| Crystal | Space group | Functional | High-frequency dielectric constant | Refractive index | Optical birefringence | Normal-incidence reflectivity from ε∞ | Electronic dipole polarizability [Å³ per formula unit] |
|---|---|---|---|---|---|---|---|
| AgCsF3 | I4/mcm, tetragonal | hybrid DFT (HSE06) | 3.56 | 1.89 | 0.254 | 0.094 | 9.82 |